Computed values

Formula & System & Functional & Remark & Expansion perpendicular to the domain wall [pm] \\
\hline
180° polarization domain wall on (21-30) in wurtzite-structure GaN & at +2% biaxial strain transverse to the polar axis, IDB* domain wall, kink-to-kink distance 2½ cells, step carried by the kinks already present & r2SCAN+rVV10 & this method missed its lab check & 6 \\